InN$_{4}$Sc$_{2}$Y in I$\bar{4}$m2, +1.5% biaxial strain in the (001) plane | PBEsol | ε$_{⊥}$ (normal to the (001) plane): -0.945 %
Na2La2Si3O10 in I4/mmm, -0.8% biaxial strain in the (001) plane | r2SCAN | ε$_{⊥}$ (normal to the (001) plane): 0.691 %
anatase-type tin dioxide in I4$_{1}$/amd, +1.2% biaxial strain in the (001) plane | PBEsol | ε$_{⊥}$ (normal to the (001) plane): -1.298 %
L10 iron platinum, +1.6% biaxial strain in the (001) plane | PBE | ε$_{⊥}$ (normal to the (001) plane): -1.621 %